Calculated properties

Compound & Symmetry & Case & Theory & Remark & Result \\
\hline
YCo2Si2 & I4/mmm & - & DFT (PBEsol) & - & volume 14.2 Å³/atom \\
Ni$_{2}$AuSn$_{4}$ & R-3m, no. 166 & silver replacing nickel, on 1 of 8 sublattice sites & r2SCAN+rVV10 & - & substitution energy 1.20 eV \\
(100) ScPd$_{2}$In$_{7}$ surface & I4/mmm, no. 139 & slab thickness = 9.0 Å & BEEF-vdW & doubtful & density of states within about 0.2 eV of the Fermi level 0.633 states/eV per atom \\
anti-K2NiF4-type Ca$_{4}$As$_{2}$O & - & - & DD-r2SCANH & - & calculated band gap 2.19 eV \\
(100) SrIr$_{2}$In$_{2}$ surface & P4/nmm, no. 129 & slab thickness = 9.0 Å & r2SCAN+rVV10 & doubtful: it includes the strain energy of another functional's geometry & surface energy 1.14 J/m2 \\
Ag2GeS2Te & Imm2 & - & r2SCAN meta-GGA & - & electron effective mass 0.10 m_e \\
V$_{2}$CoNi$_{3}$ & C2, no. 5 & - & MACE-MPA-0 (machine-learned potential) & - & transverse speed of sound in a polycrystal 3.137 km/s; elastic Debye temperature 464.1 K \\
(11-20) PtNi$_{3}$Al$_{6}$ surface & P3m1, no. 156 & slab thickness = 4.1 Å & SG4 & doubtful: it includes the strain energy of another functional's geometry & surface energy 1.89 J/m2 \\